First-principles data

Cr1 Ge2 Mo1 Te6 (R3), sheet, thickness of 2 layers | PBE | vacuum work function: 4.81 eV
ordered FeS0.5Se0.5 (P4mm), sheet, thickness of 5 layers | PBE (remark: doubtful) | vacuum work function: 4.32 eV
Cu2 Ru1 (I4/mmm), (001) surface plane, 5.8 Å slab | PBEsol | vacuum work function: 4.77 eV
CuAu-type NaBi, (110) surface plane, 14.4 Å slab | r2SCAN | vacuum work function: 3.03 eV
ruthenium metal (Ru), (001) film, roughly 9 Å in thickness, outermost Ru sites occupied by Ni | PBE | vacuum work function: 4.71 eV
Mg4 Ni3 (C2/m), (001) surface plane, 10.7 Å slab | r2SCAN | vacuum work function: 3.33 eV
As2 Na1 Sn2 (R-3m), (11-20) surface plane, 8.1 Å slab | r²SCAN+SOC | vacuum work function: 4.62 eV
B4 Co2 Mo1, (001) film, roughly 12 Å in thickness, outermost Co sites occupied by Mn | PBEsol | vacuum work function: 4.63 eV
Fe3 Pt1, (111) film, thickness t ≈ 9 Å | r2SCAN | vacuum work function: 4.94 eV
S-phase MgCuAl2, (001) surface plane, 3.5 Å slab | r2SCAN | vacuum work function: 4.15 eV
titania (TiO2), (110) film, roughly 10 Å in thickness, outermost O sites occupied by Se | PBEsol | vacuum work function: 5.49 eV
Al2 Cu1, (100) film, thickness t ≈ 9 Å | PBEsol | vacuum work function: 4.13 eV
GeSe2 (P-3m1), sheet, 4 layers | PBE+D3(BJ) | vacuum work function: 5.54 eV
N1 Ru1 V1 (I-4m2), (100) surface plane, 8.1 Å slab | PBE | vacuum work function: 4.19 eV
barium disilicide (BaSi2) (P6/mmm), (11-20) surface plane, 10.2 Å slab | PBE | vacuum work function: 2.73 eV
tetragonal tin monophosphide, (100) surface plane, 9.5 Å slab | PW91 | vacuum work function: 4.90 eV
B2 CoTi, (110) surface plane, 4.2 Å slab | r2SCAN (remark: doubtful) | vacuum work function: 4.17 eV
Na2AgSn (P63/mmc), (10-10) surface, 8.4 Å film | WC | vacuum work function: 2.77 eV
Ga1 In2 S4 (P3m1), sheet, 1 monolayer | r²SCAN+D4 (remark: doubtful) | vacuum work function: 4.02 eV
ordered Hf0.5Zr0.5C (P4/mmm), (110) surface plane, 7.0 Å slab | PBEsol | vacuum work function: 3.89 eV
Gd1 Si1 Zn1 (P-6m2), (11-20) surface plane, 6.1 Å slab | PBEsol | vacuum work function: 4.03 eV
Ag1 Mg1 N1 (Pnma), (010) surface plane, 5.4 Å slab | RPBE (remark: doubtful) | vacuum work function: 3.99 eV
eta-AuSn4 (Ccce), (001) surface plane, 12.9 Å slab | PBE | vacuum work function: 4.20 eV
Ni3Sn2 (Pnma), (100) surface, 14.1 Å film | PBEsol | vacuum work function: 4.55 eV